Computed values

Calculations on a free-standing (101) film of 2 cation layers cut from tetragonal (P42/nmc) Hf0.5Zr0.5O2 (indexed on a 3.6 × 3.6 × 5.2 Å cell, Hf and Zr in alternate planes, with 4 H2O taken up on each face per 45 Å² cell) with one-shot HSE06 on r2SCAN+rVV10 orbitals and geometries (remark: the same calculation in r2SCAN+rVV10 missed its lab check) yield a surface energy (mean of both faces, relative to the crystal and free H2O at 0 K) of -0.21 J/m² and an energy change from the bare film (per H2O taken up, negative if favorable) of -0.940 eV.